formula & symmetry & system & method & remark & result \\
\hline
indium-doped, cation-deficient Zn$_{0.67}$Mg$_{0.33}$O, hexagonal BN-like polymorph with planarity enforced, 8.33% dopant and 4.17% compensating vacancies on cation sites & - & fully relaxed Zn$_{26}$Mg$_{16}$In$_{4}$O$_{48}$ supercell, one special quasi-random structure & r2SCAN & the same calculation in HSE06 missed its lab check & theoretical band gap (counting any defect levels) 1.73 eV \\
amorphous In-Ga-Zn-O (In:Ga:Zn = 10:1:1) & - & O atom (bonded to 4 In; 3.48 Å from the defect) at interstitial H (charge -1; as a hydroxyl; nearest metals In at 2.6 Å, In at 2.6 Å, In at 2.7 Å, In at 2.8 Å and In at 3.1 Å) & r2SCAN & not checked against measurements; a learned potential made the glass; it may ionize in a larger cell; metals trap two of the electrons, and in HSE06 such forms are almost never as stable as charge +1; without the cell's charged background, about 0.2 eV higher per unit of positive charge; with the core hole its sign may differ & initial-state O 1s binding-energy shift (relative to its element's mean in the defect-free film) 0.42 eV; initial-state O 1s binding-energy shift (relative to the same atom without the defect) -0.02 eV \\
hexagonal La2O3 & P-3m1 & F on O's site next to Zr on La's site, charge -1, spin 1/2, on the O site with 6 La at a mean 2.73 Å, about C1 symmetry, nucleus: La with 7 O at 2.30 to 2.92 Å, 3.68 Å from the atom with the most spin & DD-PBE0 on HSE06 geometries & the cell is far too small for this state; the isotropic part lacks core polarization & isotropic ¹³⁹La hyperfine coupling a 4.12 MHz; axial ¹³⁹La hyperfine coupling b (A∥ = a + 2b) 7.16 MHz \\
wurtzite gallium nitride & - & Mn-for-Ga substitution next to a S-for-N substitution (MnGa–SN), charge 0, Cs symmetry, local vibrational mode: the 3rd highest of 3, mainly a stretch of Mn-S, in a phonon gap & r2SCAN & its lab check passed, but had no case like this & harmonic wavenumber 392 cm-1; harmonic wavenumber (³⁴S in place of ³²S at the defect's S) 384 cm-1 \\
gaseous Ge(hmds)(OH)⁺ & - & doublet, cation of: (bis(trimethylsilyl)amido)(hydroxo)germanium & ωB97X-D3(BJ) & - & Ge-N distance 1.947 Å; Ge-O distance 1.767 Å; N-Ge-O angle 92 degrees \\
amorphous GaZnO_x (Ga/Zn = 1/5) & - & O atom (bonded to 4 Zn; 3.71 Å from the defect) at an O vacancy (charge +2; the missing O was bonded to 1 Ga and 3 Zn; nearest metals Ga at 2.0 Å, Zn at 2.1 Å, Zn at 2.6 Å, Zn at 2.7 Å and Ga at 3.2 Å) & r2SCAN & such values missed their lab check; a learned potential made the glass & quadrupole coupling C_Q of ¹⁷O 2.58 MHz; field-gradient asymmetry η 0.27 \\
scission of surface-bound CCN into surface-bound CN and a carbon adatom on the Al/Co termination of CoAl(110) & - & - & harmonic transition-state theory on rev-vdW-DF2 & this method missed its lab check on barriers & log10 of the backward rate constant in s⁻¹ (300 °C, per site at unit coverages) -2.7 \\
amorphous In-Ga-Zn-O (In:Ga:Zn = 1:1:2) & - & O atom (bonded to 2 Ga and 1 Zn; 2.79 Å from the defect) at an O vacancy holding one H (charge -1; as H on metal; the missing O was bonded to 2 Ga and 1 Zn; nearest metals Ga at 1.5 Å, Ga at 1.7 Å, Zn at 2.1 Å, Zn at 3.2 Å and Zn at 3.4 Å) & r2SCAN & not checked against measurements; a learned potential made the glass; metals trap two of the electrons, and in HSE06 such forms are almost never as stable as charge +1; without the cell's charged background, about 0.2 eV higher per unit of positive charge; with the core hole its sign may differ & initial-state O 1s binding-energy shift (relative to its element's mean in the defect-free film) 0.39 eV; initial-state O 1s binding-energy shift (relative to the same atom without the defect) -0.14 eV \\
molybdenum mononitride (MoN) & Pnma & P diffusing interstitially, in its equilibrium configuration P kicks out a host N atom and occupies its site & r²SCAN+rVV10 on rescaled r²SCAN geometries & not checked against measurements; the small cell strains the interstitial, raising its energy; the small cell strains the saddle, raising its energy; a lower path may have been missed; reaching this path from the most stable site may cost more & migration barrier for diffusion in three dimensions (without zero-point energy) 3.92 eV; migration barrier for diffusion in three dimensions (with zero-point energy from r2SCAN) 3.91 eV \\
WPt2 & Immm & - & RPBE & not checked against measurements & squared Drude plasma energy (along a) 61.0 eV²; squared Drude plasma energy (along b) 23.8 eV²; squared Drude plasma energy (along c) 14.3 eV² \\
Mo Σ5 (001) twist GB (bcc) with Pd & - & Mo substitutional site, 0.4 Å off the boundary plane, 1 solute/0.99 nm² & r2SCAN & this method missed its lab check & segregation energy from a substitutional site in bulk Mo (negative if bound) -1.20 eV \\
the reaction HCOOH* → HCOO* + H* on Ru(0001) precovered with 1.3 dmpd per nm² & - & 1.59 nm² cell, dmpd: 2,4-dimethylpentadienyl & r²SCAN+rVV10//rev-vdW-DF2 & not checked against measurements & reaction energy (each species adsorbed separately) -1.38 eV \\
gaseous Mo(PF3)4 & - & name: tetrakis(trifluorophosphine)molybdenum & binary-encounter-Bethe (BEB) theory on G0W0 levels//ωB97X-D3(BJ) & not checked against measurements & total electron-impact ionization cross section at 70 eV 28.2 Å²; total electron-impact ionization cross section at 100 eV 29.5 Å²; total electron-impact ionization cross section at 200 eV 26.2 Å²; total electron-impact ionization cross section at 500 eV 16.9 Å²; total electron-impact ionization cross section at 1000 eV 10.7 Å² \\
Al$_{2}$Se$_{3}$ (monolayer, structure type α-In$_{2}$Se$_{3}$) & - & polar initial geometry, 4-coordinated metal lower and 6-coordinated metal upper, then relaxed & r2SCAN & not checked against measurements & valence band maximum relative to the vacuum above -6.863 eV; conduction band minimum relative to the vacuum above -4.806 eV \\
amorphous InZnO_x (In/Zn = 1/5) & - & O atom (neighbours Zn at 1.93 Å (which has 4 O), Zn at 1.96 Å (4 O), Zn at 2.00 Å (4 O), In at 2.15 Å (5 O)), quenched, defect-free, sample ID 3, 1 eV broadening applied, energy calibrant: measured ZnO peak & r²SCAN with a full core hole & not checked against measurements; a learned potential made the glass & peak cross-section of the O K-edge absorption (1st of 5 peaks) 0.83 Mb; peak cross-section of the O K-edge absorption (2nd of 5 peaks) 0.89 Mb; peak cross-section of the O K-edge absorption (3rd of 5 peaks) 1.06 Mb; peak cross-section of the O K-edge absorption (4th of 5 peaks) 0.55 Mb; peak cross-section of the O K-edge absorption (5th of 5 peaks) 0.49 Mb \\
bare GaAs(110) & - & etch step *AsH + HF(g) → F (on 1 Ga) + *AsH-H (HF splitting its H-F bond; once the site has reacted with 1 HF), 1.35 nm² cell & r²SCAN+rVV10 & charges from the smooth valence density & Bader charge of the reacting Ga atom at the transition state 0.95 e; Bader charge of the reacting As atom at the transition state -0.23 e; Bader charge of the reacting F atom at the transition state -0.70 e; Bader charge of the reacting H atom at the transition state 0.27 e \\